DFT results

CaGeO₄Zn in Cmcm, T = 600 K by DFT-r2SCAN → v_median of heat carriers along the axis of smallest κ 2.5 km s⁻¹, median heat-carrier lifetime in the least thermally conductive direction 5.8 ps
Mg3ZnS4 in P-43m, holes by HSE06 with spin–orbit coupling → Seebeck coefficient at 600 K and a carrier concentration of 1e+18 cm⁻³ 760 μV K⁻¹, Seebeck coefficient at 600 K and a carrier concentration of 1e+19 cm⁻³ 562 μV K⁻¹, Seebeck coefficient at 600 K and a carrier concentration of 1e+20 cm⁻³ 366 μV K⁻¹, Seebeck coefficient at 600 K and a carrier concentration of 1e+21 cm⁻³ 182 μV K⁻¹
InS in R3m by r2SCAN+rVV10 and r2SCAN → Fröhlich α (electrons) 0.358, e⁻ polaron binding energy 14 meV, polaronic electron mass 0.19 mₑ, Fröhlich coupling constant α for holes 0.703, binding energy E_pol of a hole polaron 27 meV, polaron mass for holes 0.45 mₑ
CuP10 in P-1 by HSE06 with spin–orbit coupling → Seebeck coefficient at zero doping and T = 900 K -280 μV K⁻¹
In3Te4 in R-3m by r2SCAN+rVV10 → dω_max/dP 1.1 cm-1/GPa, Grüneisen parameter of the highest-frequency mode 0.20, minimum mode Grüneisen parameter γ_min (ω ≥ 50 cm-1) 0.2, bulk modulus 30 GPa
ordered AgIn₀.₅Al₀.₅O₂ in P3̄m1, T = 300 K by DFT-r2SCAN → lattice heat conductivity 15 W m⁻¹ K⁻¹, kL (no isotope scattering) 15 W m⁻¹ K⁻¹, lattice thermal conductivity at a grain size of 100 nm 9.9 W m⁻¹ K⁻¹, phonon thermal diffusivity 6.0 mm²/s, isochoric volumetric heat capacity 2.56 MJ/(m³ K), specific-heat-weighted anharmonic phonon linewidth in percent of frequency 1.9
O₁₂PdSr₄Ti₃ in P1̄ by DFT-r2SCAN → maximum phonon frequency 827 cm⁻¹, DOS-weighted average phonon frequency ωav 322 cm⁻¹, ΘD from the first moment of the phonon DOS 618 K, largest gap in the phonon spectrum 44 cm⁻¹, vibrational zero-point energy 59.9 meV atom⁻¹, specific heat at constant volume at 298 K 0.503 J g⁻¹ K⁻¹
SrLaAuO3 in Cmcm, electrons by r2SCAN with spin–orbit coupling → Seebeck coefficient at 600 K and a carrier concentration of 1e+18 cm⁻³ -657 μV K⁻¹, Seebeck coefficient at 600 K and a carrier concentration of 1e+19 cm⁻³ -458 μV K⁻¹, Seebeck coefficient at 600 K and a carrier concentration of 1e+20 cm⁻³ -260 μV K⁻¹, Seebeck coefficient at 600 K and a carrier concentration of 1e+21 cm⁻³ -72 μV K⁻¹